{"compound": "adsorbate-free Rh (111) facet", "system": "O atom (in MoO2; bonded to Mo, and to Rh of the surface) of the adsorbed product of the step MoO2Cl* → MoO2* + Cl* (earlier: MoO2Cl2 dissociates at its bond to Cl), areal coverage of 1.01 per square nanometer", "method": "r2SCAN ΔSCF on r2SCAN+rVV10 geometries", "remark": "not checked against measurements; the product may have lower forms", "core-level O 1s binding-energy shift (relative to O bonded to Mo in gaseous MoO2Cl2, after adding the adsorbate-free surface's work function) [eV]": -3.87, "initial-state part of the O 1s shift (relative to O bonded to Mo in gaseous MoO2Cl2, after adding the adsorbate-free surface's work function) [eV]": -0.82, "final-state (screening) part of the O 1s shift (relative to O bonded to Mo in gaseous MoO2Cl2, after adding the adsorbate-free surface's work function) [eV]": -3.05}
{"compound": "amorphous InGaZnO4 (cooled at 3 K/ps)", "system": "O atom (neighbours Ga at 1.90 Å (which has 4 O), Ga at 2.06 Å (5 O), In at 2.17 Å (5 O), In at 2.27 Å (5 O); 3.26 Å from the defect) at an O vacancy (charge +2; the missing O was bonded to 1 In, 1 Ga and 2 Zn; nearest metals Zn at 2.1 Å, Zn at 2.2 Å, Ga at 2.2 Å, In at 2.3 Å and Ga at 2.9 Å)", "method": "r2SCAN ΔSCF", "remark": "not checked against measurements; a learned potential made the glass; without the cell's charged background, about 0.2 eV higher per unit of positive charge", "core-level O 1s binding-energy shift (relative to its element's mean in the defect-free film) [eV]": 0.51}
{"compound": "bare Ru(0001)", "system": "O atom (bonded to O, and to 2 Ru of the surface) of intact adsorbed O2, coverage 0.99 per nm²", "method": "RPBE ΔSCF on r2SCAN+rVV10 geometries", "remark": "not checked against measurements; at best metastable, as a reacted form is lower", "core-level O 1s binding-energy shift (relative to O bonded to 2 H in gaseous H2O, after adding the adsorbate-free surface's work function) [eV]": -3.91}
{"compound": "a-In–Ga–Zn–O with cation ratio In:Ga:Zn = 2:1:2", "system": "O atom (neighbours Zn at 1.93 Å (which has 4 O), Zn at 2.02 Å (4 O), Zn at 2.05 Å (4 O), In at 2.26 Å (5 O); 3.93 Å from the defect) at an O vacancy holding one H (charge -1; as H on metal; the missing O was bonded to 3 In and 1 Ga; nearest metals Ga at 1.6 Å, In at 2.2 Å, In at 2.4 Å, In at 2.5 Å and Ga at 3.4 Å)", "method": "r2SCAN ΔSCF", "remark": "not checked against measurements; a learned potential made the glass; the structure isn't a minimum in HSE06; it may ionize in a larger cell; metals trap two of the electrons, and in HSE06 such forms are almost never as stable as charge +1; without the cell's charged background, about 0.2 eV higher per unit of positive charge", "core-level O 1s binding-energy shift (relative to its element's mean in the defect-free film) [eV]": -0.78}
{"compound": "a-In–Ga–Zn–O with cation ratio In:Ga:Zn = 3:2:1", "system": "hydroxyl's O at interstitial H (charge +1)", "method": "LAK ΔSCF on r2SCAN geometries", "remark": "a learned potential made the glass; without the cell's charged background, about 0.2 eV higher per unit of positive charge; some sites include a lasting rearrangement of the glass", "core-level O 1s binding-energy shift (relative to its element's mean in the defect-free film, mean over 8 sites) [eV]": 1.52, "core-level O 1s binding-energy shift (relative to its element's mean in the defect-free film, lowest of 8 sites) [eV]": 1.26, "core-level O 1s binding-energy shift (relative to its element's mean in the defect-free film, highest of 8 sites) [eV]": 2.06}
{"compound": "amorphous In-Ga oxide (In:Ga = 1:2)", "system": "O atom (neighbours Ga at 1.85 Å (which has 4 O), Ga at 1.98 Å (5 O), In at 2.13 Å (5 O); 3.13 Å from the defect) at an O vacancy (charge 0; the missing O was bonded to 4 In; nearest metals In at 1.9 Å, In at 2.1 Å, In at 2.2 Å, Ga at 3.3 Å and In at 3.6 Å)", "method": "HSE06 ΔSCF on r2SCAN geometries", "remark": "not checked against measurements; a learned potential made the glass", "core-level O 1s binding-energy shift (relative to its element's mean in the defect-free film) [eV]": -0.26}
{"compound": "TaN(001)/amorphous HfO2/TaN(001) with an excess of 4.8 O atoms nm⁻²", "system": "added O atom (bonded to 1 Ta at 1.99 Å and 2 Hf at 2.03 to 2.17 Å; 2.2 Å into the amorphous HfO2 from the electrode's outer plane) at interstitial O (2.2 Å into the amorphous HfO2 from the electrode's outer plane) in a stack", "method": "PBEsol ΔSCF on r2SCAN geometries", "remark": "atoms' shifts narrowly missed their lab check; one small model of the interface; the stack has a lower, rebuilt form; the shift's zero is unsure by a few tenths of an eV", "core-level O 1s binding-energy shift (relative to the mean line 3 to 5.5 Å from the metal in the amorphous HfO2 without the defect) [eV]": -0.60, "initial-state part of the O 1s shift (relative to the mean line 3 to 5.5 Å from the metal in the amorphous HfO2 without the defect) [eV]": -0.37, "final-state (screening) part of the O 1s shift (relative to the mean line 3 to 5.5 Å from the metal in the amorphous HfO2 without the defect) [eV]": -0.23}
{"compound": "SiO2/Si(111)", "system": "O atom (bonded to 2 Si at 1.59 to 1.60 Å with an angle of 167°; 3.0 Å from the defect's centre; 5.9 Å into the amorphous SiO2 from the interface) at interstitial H (charge +1; 5.1 Å into the amorphous SiO2 from the interface) in a stack", "method": "HSE06 ΔSCF", "remark": "atoms' shifts narrowly missed their lab check; one small model of the interface", "core-level O 1s binding-energy shift (relative to the same atom without the defect) [eV]": 0.81}
{"compound": "α-cristobalite SiO2(101) with 4.9 single silanols per nm²", "system": "O atom (in C2H6AlO3; bonded to H and O; donating an H bond to O) of the adsorbed product of the step O-AlMe2* + O3 → O-AlMe(CH2-OOOH)* (earlier: AlMe3 monomer binds at O-H and loses Me as CH4), coverage 0.61 per nm²", "method": "HSE06 ΔSCF on r2SCAN+rVV10 geometries", "remark": "not checked against measurements; the product may have lower forms; less sure, as electrons probably drifted into a level that the hole pulls down", "core-level O 1s binding-energy shift (relative to O bonded to O in gaseous O3) [eV]": -2.60}
{"compound": "clean AlN(10-10)", "system": "O atom (bonded to H and C, and to Al of the surface) of intact adsorbed iPrOH, areal coverage of 1.08 per square nanometer", "method": "PBEsol ΔSCF on r2SCAN+rVV10 geometries", "remark": "not checked against measurements; at best metastable, as a reacted form is lower", "core-level O 1s binding-energy shift (relative to O bonded to H and C in gaseous iPrOH) [eV]": 0.88}
{"compound": "amorphous In-Ga-Zn oxide (In:Ga:Zn = 1:3:6)", "system": "O atom (of a hydroxyl; neighbours Ga at 1.85 Å (which has 5 O), Ga at 2.04 Å (5 O); H at 0.982 Å; 0.98 Å from the defect) at interstitial H (charge +1; as a hydroxyl; nearest metals Zn at 2.4 Å, Ga at 2.4 Å, Ga at 2.5 Å, Ga at 2.5 Å and Zn at 2.6 Å)", "method": "LAK ΔSCF on r2SCAN geometries", "remark": "a learned potential made the glass; includes a lasting rearrangement of the glass; without the cell's charged background, about 0.2 eV higher per unit of positive charge", "core-level O 1s binding-energy shift (relative to its element's mean in the defect-free film) [eV]": 1.23}
{"compound": "Si(100)-(2×1), with one H on each dimer atom", "system": "O atom (in C5H13AlO; bonded to C and Al, and to Si of the surface) of reacted AlMe2(OiPr) (inserted into a surface Si-Si bond), coverage 0.85 per nm²", "method": "HSE06 ΔSCF on r2SCAN+rVV10 geometries", "remark": "not checked against measurements; other products may be lower", "core-level O 1s binding-energy shift (relative to O bonded to C and Al in gaseous AlMe2(OiPr)) [eV]": 0.86}
{"compound": "amorphous indium-zinc oxide (5:1 In:Zn)", "system": "O atom (neighbours Zn at 1.99 Å (which has 4 O), In at 2.04 Å (4 O), In at 2.19 Å (6 O), In at 2.35 Å (6 O); 3.23 Å from the defect) at an O vacancy holding one H (charge +1; as H on metal; the missing O was bonded to 3 In and 1 Zn; nearest metals In at 2.0 Å, Zn at 2.5 Å, In at 2.6 Å, In at 2.8 Å and In at 3.0 Å)", "method": "r2SCAN ΔSCF", "remark": "not checked against measurements; a learned potential made the glass; without the cell's charged background, about 0.2 eV higher per unit of positive charge", "core-level O 1s binding-energy shift (relative to its element's mean in the defect-free film) [eV]": 0.71}
{"compound": "ZnO", "system": "Ag_Zn, charge -1, atom: O with 3 Zn at 1.91 to 1.92 Å and 1 Ag at 2.30 Å, 2.3 Å from the defect", "method": "HSE06 ΔSCF on r2SCAN geometries", "remark": "such values missed their lab check", "core-level O 1s binding-energy shift (relative to the perfect crystal) [eV]": -1.09}
{"compound": "amorphous HfO2 on amorphous InGa3Zn2O8", "system": "O atom (bonded to 2 Ga at 1.87 to 1.96 Å and 1 In at 2.24 Å; 2.7 Å from the defect's centre; 2.5 Å into the amorphous InGa3Zn2O8 from the interface) at an O vacancy (charge 0; 2.5 Å into the amorphous InGa3Zn2O8 from the interface) in a stack", "method": "HSE06 ΔSCF", "remark": "atoms' shifts narrowly missed their lab check; one small model of the interface", "core-level O 1s binding-energy shift (relative to the mean line inside the amorphous InGa3Zn2O8 without the defect) [eV]": -0.41}
{"compound": "HfO2/SiO2 bilayer on (001) silicon", "system": "O atom (bonded to 2 Si at 1.59 to 1.65 Å with an angle of 136°; 2.7 Å from the defect's centre; 0.6 Å into the amorphous SiO2 from the SiO2/HfO2 interface nearest the channel's upper face) at an O vacancy (charge 0; 2.7 Å into the amorphous SiO2 from the SiO2/HfO2 interface nearest the channel's upper face) in a stack", "method": "HSE06 ΔSCF", "remark": "atoms' shifts narrowly missed their lab check; one small model of the interface", "core-level O 1s binding-energy shift (relative to the mean line inside the amorphous SiO2 on the channel's upper face without the defect) [eV]": -0.18}
{"compound": "amorphous indium-gallium oxide (3:1 In:Ga)", "system": "O atom (neighbours In at 2.12 Å (which has 5 O), In at 2.13 Å (5 O), In at 2.21 Å (5 O), In at 2.44 Å (6 O); 1.59 Å from the defect) at an O vacancy (charge +2; the missing O was bonded to 3 In; nearest metals In at 2.3 Å, In at 2.4 Å, In at 2.5 Å, In at 2.8 Å and Ga at 3.7 Å)", "method": "r2SCAN ΔSCF", "remark": "not checked against measurements; a learned potential made the glass; without the cell's charged background, about 0.2 eV higher per unit of positive charge", "core-level O 1s binding-energy shift (relative to its element's mean in the defect-free film) [eV]": 0.45}
{"compound": "o-Hf0.5Zr0.5O2 layer with TiN(111) contacts on both sides and a surplus of 5.6 O atoms per nm²", "system": "O atom (bonded to 1 Al at 2.14 Å, 2 Ti at 2.19 to 2.42 Å and 2 Hf at 2.20 to 2.32 Å; bonded to the added Al; 1.4 Å outside the electrode's outer plane that the polarization points towards) at Al on Ti's site (in the electrode's outer plane that the polarization points towards) in a stack", "method": "PBEsol ΔSCF on r2SCAN geometries", "remark": "atoms' shifts narrowly missed their lab check; one small model of the interface; the oxide has a head-to-head domain wall", "core-level O 1s binding-energy shift (relative to the same atom without the defect) [eV]": 0.05, "initial-state part of the O 1s shift (relative to the same atom without the defect) [eV]": -0.06, "final-state (screening) part of the O 1s shift (relative to the same atom without the defect) [eV]": 0.11}
{"compound": "a-Al2O3 with F coverage of 7.2 nm⁻²", "system": "O atom (bonded to H and C, and to Al of the surface) of intact adsorbed MeOH, areal coverage of 0.90 per square nanometer", "method": "r2SCAN ΔSCF on r2SCAN+rVV10 geometries", "remark": "not checked against measurements; one small patch, and a learned potential made the glass; the surface is metastable, as it has a lower form", "core-level O 1s binding-energy shift (relative to O bonded to H and C in gaseous MeOH) [eV]": 2.34, "initial-state part of the O 1s shift (relative to O bonded to H and C in gaseous MeOH) [eV]": 3.54, "final-state (screening) part of the O 1s shift (relative to O bonded to H and C in gaseous MeOH) [eV]": -1.20}
{"compound": "amorphous In-Ga-Zn oxide (In:Ga:Zn = 5:1:6)", "system": "O atom (neighbours Zn at 2.07 Å (which has 5 O), In at 2.12 Å (5 O), Zn at 2.13 Å (4 O), In at 2.19 Å (5 O); 2.44 Å from the defect) at an O vacancy holding one H (charge +1; as H on metal; the missing O was bonded to 1 In and 3 Zn; nearest metals Zn at 1.8 Å, In at 2.1 Å, Zn at 2.4 Å, Zn at 2.4 Å and In at 3.6 Å)", "method": "LAK ΔSCF on r2SCAN geometries", "remark": "not checked against measurements; a learned potential made the glass; without the cell's charged background, about 0.2 eV higher per unit of positive charge", "core-level O 1s binding-energy shift (relative to its element's mean in the defect-free film) [eV]": 0.06}
{"compound": "monoclinic HfO2", "system": "Ag_Hf, charge -1, atom: O with 3 Hf at 2.04 to 2.16 Å, 3.0 Å from the defect", "method": "PBEsol ΔSCF on r2SCAN geometries", "remark": "such values missed their lab check", "core-level O 1s binding-energy shift (relative to the same site in the perfect crystal) [eV]": -0.98, "core-level O 1s binding-energy shift (relative to the mean over O's sites in the perfect crystal) [eV]": -0.74}
{"compound": "cubic Y2O3", "space_group": "Ia-3", "system": "interstitial H next to interstitial O, charge +1, atom: O with 1 O at 1.48 Å and 3 Y at 2.21 to 2.35 Å, bonded to the defect's own O", "method": "HSE06 ΔSCF on r2SCAN geometries", "remark": "such values missed their lab check", "core-level O 1s binding-energy shift (relative to the perfect crystal) [eV]": 3.21}
{"compound": "non-crystalline ZrO2 layer over a non-crystalline Al2O3 underlayer", "system": "O atom (bonded to 4 Al at 1.79 to 2.06 Å; 4.5 Å from the defect's centre; 4.1 Å into the amorphous Al2O3 from the interface) at an O vacancy (charge 0; 3.1 Å into the amorphous Al2O3 from the interface) in a stack", "method": "PBEsol ΔSCF on HSE06 geometries", "remark": "atoms' shifts narrowly missed their lab check; one small model of the interface; includes a wider rearrangement of the stack; includes this model's interface dipole", "core-level O 1s binding-energy shift (relative to the mean line inside the amorphous ZrO2 without the defect) [eV]": 1.93, "initial-state part of the O 1s shift (relative to the mean line inside the amorphous ZrO2 without the defect) [eV]": 0.86, "final-state (screening) part of the O 1s shift (relative to the mean line inside the amorphous ZrO2 without the defect) [eV]": 1.07}
{"compound": "Al2O3/SiO2 bilayer on (001) silicon", "system": "O atom (bonded to 2 Si at 1.59 to 1.61 Å with an angle of 148°; 1.6 Å into the amorphous SiO2 from the Si/SiO2 interface at the channel's lower face) in a stack", "method": "PBEsol ΔSCF on HSE06 geometries", "remark": "atoms' shifts narrowly missed their lab check; one small model of the interface", "core-level O 1s binding-energy shift (relative to the mean line inside the amorphous SiO2 on the channel's upper face) [eV]": -0.49, "initial-state part of the O 1s shift (relative to the mean line inside the amorphous SiO2 on the channel's upper face) [eV]": -0.41, "final-state (screening) part of the O 1s shift (relative to the mean line inside the amorphous SiO2 on the channel's upper face) [eV]": -0.08}
{"compound": "HfZrO4", "space_group": "Pc", "system": "interstitial N, polar orthorhombic phase, Hf and Zr in alternate (001) planes, charge +3, atom: O with 1 N at 1.43 Å, 2 Hf at 2.17 to 2.61 Å and 1 Zr at 2.39 Å, 1.4 Å from the defect", "method": "r2SCAN ΔSCF", "remark": "such values missed their lab check", "core-level O 1s binding-energy shift (relative to the same site in the perfect crystal) [eV]": 3.55, "core-level O 1s binding-energy shift (relative to the mean over O's sites in the perfect crystal) [eV]": 3.33, "initial-state part of the O 1s shift (relative to the same site in the perfect crystal) [eV]": 3.41, "final-state (screening) part of the O 1s shift (relative to the same site in the perfect crystal) [eV]": 0.14}
{"compound": "amorphous In-Ga-Zn oxide (In:Ga:Zn = 3:1:2)", "system": "O atom (of a hydroxyl; neighbours In at 2.14 Å (which has 6 O), In at 2.19 Å (6 O); H at 0.979 Å; 0.98 Å from the defect) at interstitial H (charge -1; as a hydroxyl; nearest metals Zn at 2.2 Å, In at 2.4 Å, In at 2.6 Å, In at 2.7 Å and Ga at 3.0 Å)", "method": "HSE06 ΔSCF on r2SCAN geometries", "remark": "a learned potential made the glass; metals trap two of the electrons, and in HSE06 such forms are almost never as stable as charge +1; without the cell's charged background, about 0.2 eV higher per unit of positive charge", "core-level O 1s binding-energy shift (relative to its element's mean in the defect-free film) [eV]": 0.49}
{"compound": "SiO2/Ge(001)", "system": "O atom (bonded to 2 Ge at 1.76 Å with an angle of 137°; 0.4 Å into the Ge from the interface) in a stack", "method": "PBEsol ΔSCF on HSE06 geometries", "remark": "atoms' shifts narrowly missed their lab check; one small model of the interface; includes this model's interface dipole", "core-level O 1s binding-energy shift (relative to the mean line inside the amorphous SiO2) [eV]": -1.96, "initial-state part of the O 1s shift (relative to the mean line inside the amorphous SiO2) [eV]": 0.07, "final-state (screening) part of the O 1s shift (relative to the mean line inside the amorphous SiO2) [eV]": -2.03}
{"compound": "monoclinic HfO2(001)/amorphous SiO2 stack", "system": "O atom (bonded to 2 Si at 1.64 to 1.65 Å and 1 Hf at 2.48 Å; 1.7 Å from the defect's centre; 0.7 Å into the amorphous SiO2 from the interface) at an O vacancy (charge +2; 0.2 Å into the monoclinic HfO2 from the interface) in a stack", "method": "r2SCAN ΔSCF on HSE06 geometries", "remark": "atoms' shifts narrowly missed their lab check; one small model of the interface; includes a wider rearrangement of the stack; atoms move off their sites; the defect has rebonded away from its first site; not converged with the cell's size", "core-level O 1s binding-energy shift (relative to the same atom without the defect) [eV]": 1.97}
{"compound": "non-crystalline Al2O3 layer over a non-crystalline InGaZn4O7 underlayer", "system": "O atom (bonded to 1 Ga at 1.88 Å, 2 Zn at 1.99 to 2.13 Å and 1 Al at 2.04 Å; 2.9 Å from the defect's centre; 2.1 Å into the amorphous InGaZn4O7 from the interface) at N on O's site with added H (charge 0; 1.7 Å into the amorphous InGaZn4O7 from the interface) in a stack", "method": "r2SCAN ΔSCF on HSE06 geometries", "remark": "atoms' shifts narrowly missed their lab check; one small model of the interface; a lower structure may be missing", "core-level O 1s binding-energy shift (relative to the same atom without the defect) [eV]": -0.15}
{"compound": "rutile SnO2", "system": "Sc_Sn, charge -1, atom: O with 2 Sn at 2.02 to 2.04 Å and 1 Sc at 2.10 Å, 2.1 Å from the defect", "method": "HSE06 ΔSCF on r2SCAN geometries", "remark": "such values missed their lab check", "core-level O 1s binding-energy shift (relative to the perfect crystal) [eV]": -0.88}
{"compound": "amorphous Ga-Zn oxide (Ga:Zn = 1:5)", "system": "O atom (neighbours Zn at 1.84 Å (which has 3 O), Zn at 1.89 Å (4 O), Zn at 1.94 Å (4 O); 2.89 Å from the defect) at an O vacancy (charge 0; the missing O was bonded to 1 Ga and 2 Zn; nearest metals Ga at 1.6 Å, Zn at 1.7 Å, Zn at 2.4 Å, Zn at 2.8 Å and Zn at 2.8 Å)", "method": "HSE06 ΔSCF on r2SCAN geometries", "remark": "not checked against measurements; a learned potential made the glass", "core-level O 1s binding-energy shift (relative to its element's mean in the defect-free film) [eV]": -0.68}
{"compound": "SiO2 on polar-face GaN", "system": "O atom (bonded to 1 H at 0.98 Å, 1 Si at 1.68 Å and 1 Ga at 1.92 Å; bonded to the added H; 2.9 Å into the amorphous SiO2 from the interface at the N face (000-1) of GaN) at interstitial H (charge +1; 3.6 Å into the amorphous SiO2 from the interface at the N face (000-1) of GaN) in a stack", "method": "HSE06 ΔSCF", "remark": "atoms' shifts narrowly missed their lab check; one small model of the interface", "core-level O 1s binding-energy shift (relative to the same atom without the defect) [eV]": 3.55}